{"formula": "VIrO3", "sg": "P4/nmm", "xc": "r2SCAN+U", "density [g/cm³]": 7.46, "energy above competing phases [meV/atom]": 220, "states at Fermi level [per eV per atom]": 0.42}
{"formula": "NbLa2O5", "sg": "C2/m", "xc": "r2SCAN meta-GGA", "density [g/cm³]": 6.00, "energy above competing phases [meV/atom]": 25, "cohesive energy [eV/atom]": 7.01}
{"formula": "MgSc3Si", "sg": "P4/nmm", "xc": "r2SCAN meta-GGA", "density [g/cm³]": 2.90, "energy above competing phases [meV/atom]": 83, "cohesive energy [eV/atom]": 4.06, "states at Fermi level [per eV per atom]": 0.79}
{"formula": "CuPtO2", "sg": "I4122", "xc": "r2SCAN+U", "density [g/cm³]": 10.19}
{"formula": "W3Ti", "sg": "Immm", "xc": "r2SCAN meta-GGA", "density [g/cm³]": 15.71, "energy above competing phases [meV/atom]": 23, "cohesive energy [eV/atom]": 7.20, "states at Fermi level [per eV per atom]": 0.74}
{"formula": "MoTaHfSe6", "sg": "P63/m", "xc": "r2SCAN+rVV10", "density [g/cm³]": 7.52, "energy above competing phases [meV/atom]": 129, "cohesive energy [eV/atom]": 5.09}
{"formula": "GaYSrTe4", "sg": "P-31m", "xc": "r2SCAN meta-GGA", "density [g/cm³]": 4.76, "energy above competing phases [meV/atom]": 40, "cohesive energy [eV/atom]": 3.85}
{"formula": "InLa2Li", "sg": "Fm-3m", "xc": "r2SCAN meta-GGA", "density [g/cm³]": 5.43, "energy above competing phases [meV/atom]": 39, "cohesive energy [eV/atom]": 3.32, "states at Fermi level [per eV per atom]": 0.92}
{"formula": "Ni3V5Hf2", "sg": "Pmma", "xc": "r2SCAN meta-GGA", "density [g/cm³]": 9.26, "energy above competing phases [meV/atom]": 63, "cohesive energy [eV/atom]": 5.21, "states at Fermi level [per eV per atom]": 0.77}
{"formula": "Hf5B2", "sg": "Cmc21", "xc": "r2SCAN meta-GGA", "density [g/cm³]": 12.78, "energy above competing phases [meV/atom]": 8, "cohesive energy [eV/atom]": 6.76, "states at Fermi level [per eV per atom]": 0.38}
{"formula": "FeMn3Ge3", "sg": "C2/m", "xc": "r2SCAN meta-GGA", "density [g/cm³]": 6.84, "energy above competing phases [meV/atom]": 73, "cohesive energy [eV/atom]": 3.80, "states at Fermi level [per eV per atom]": 0.41}
{"formula": "Si3BN5", "sg": "P-62c", "xc": "r2SCAN meta-GGA", "density [g/cm³]": 3.02, "energy above competing phases [meV/atom]": 60, "cohesive energy [eV/atom]": 6.15}
{"formula": "Mg3YAsP2", "sg": "P-3m1", "xc": "r2SCAN+rVV10", "density [g/cm³]": 3.14, "energy above competing phases [meV/atom]": 48, "cohesive energy [eV/atom]": 3.91}
{"formula": "Ga2B", "sg": "P1", "xc": "r2SCAN meta-GGA", "density [g/cm³]": 5.26, "energy above competing phases [meV/atom]": 73, "cohesive energy [eV/atom]": 3.88, "states at Fermi level [per eV per atom]": 0.18}
{"formula": "BeMn2", "sg": "I4/mcm", "xc": "r2SCAN meta-GGA", "density [g/cm³]": 5.63, "energy above competing phases [meV/atom]": 63, "cohesive energy [eV/atom]": 3.48, "states at Fermi level [per eV per atom]": 0.34}
{"formula": "Sr2CaPbO", "sg": "P4/mmm", "xc": "r2SCAN+rVV10", "density [g/cm³]": 5.69, "cohesive energy [eV/atom]": 4.12, "states at Fermi level [per eV per atom]": 0.01}
{"formula": "Bi2InCdBa", "sg": "P63/mmc", "xc": "r2SCAN+rVV10", "density [g/cm³]": 7.27, "energy above competing phases [meV/atom]": 12, "cohesive energy [eV/atom]": 2.79, "states at Fermi level [per eV per atom]": 0.02}
{"formula": "Li5N", "sg": "R-3m", "xc": "r2SCAN meta-GGA", "density [g/cm³]": 0.83, "energy above competing phases [meV/atom]": 42, "cohesive energy [eV/atom]": 2.37, "states at Fermi level [per eV per atom]": 0.23}
{"formula": "ZnMgO2", "sg": "P3m1", "xc": "r2SCAN meta-GGA", "density [g/cm³]": 4.28, "cohesive energy [eV/atom]": 4.47}
{"formula": "Ba3Zn3Bi4", "sg": "Cm", "xc": "r2SCAN meta-GGA", "density [g/cm³]": 7.06, "energy above competing phases [meV/atom]": 62, "cohesive energy [eV/atom]": 2.63, "states at Fermi level [per eV per atom]": 0.09}
{"formula": "HfYLaSe5", "sg": "P4/nmm", "xc": "r2SCAN+rVV10", "density [g/cm³]": 6.03, "energy above competing phases [meV/atom]": 292, "cohesive energy [eV/atom]": 5.32, "states at Fermi level [per eV per atom]": 0.11}
{"formula": "MnCuTeO5F", "sg": "Pna21", "xc": "r2SCAN+U", "density [g/cm³]": 5.68, "energy above competing phases [meV/atom]": 8}
{"formula": "PdNi3Co4", "sg": "Amm2", "xc": "r2SCAN meta-GGA", "density [g/cm³]": 9.53, "energy above competing phases [meV/atom]": 45, "cohesive energy [eV/atom]": 4.60, "states at Fermi level [per eV per atom]": 0.57}
{"formula": "yttrium orthophosphate (YPO4)", "sg": "Cmcm", "xc": "r2SCAN meta-GGA", "density [g/cm³]": 3.81, "energy above competing phases [meV/atom]": 102, "cohesive energy [eV/atom]": 6.34, "experiment": "YPO4 (xenotime, I41/amd): density = 4.307 g/cm³ (298 K)"}